Calculated properties

| Crystal | System | Theory | Remark | Segregation energy from its most stable form, off the lattice sites beside an empty Si site, in bulk NiSi2 (negative if bound) (most stable site) [eV] |
|---|---|---|---|---|
| C on a Si site at the Si-terminated NiSi₂(111)/Ti-terminated TiN(111) coincidence interface | one solute atom per 0.88 nm², matched at 7:12 surface cells, rotated by 10.9°, TiN strained by -2.8% and -2.8% | r²SCAN | not checked against measurements; an idealized interface, with no sites tried inside the TiN | -2.16 |